First-principles data

Cu (copper) (space group Fm-3m), cleavage along a (111) plane doped with Sn at Cu sites, 6.03 Sn atoms/nm² (1 per 3 primitive in-plane cells), charge-neutral supercell, cleavage plane between atomic layers 2.06 Å apart, Sn in the crystal prior to cleavage by r2SCAN (remark: estimated from the stress that remains) => dilation normal to the plane of the sheet 0.39 Å
Ir (iridium) (space group Fm-3m), cleavage fracture along a (111) sheet of H_i defects, 7.82 H atoms/nm² (1 per 2 primitive in-plane cells), charge-neutral supercell, cleavage plane between atomic layers 2.22 Å apart, H in the crystal prior to cleavage by r2SCAN (remark: estimated from the stress that remains) => dilation normal to the plane of the sheet 0.09 Å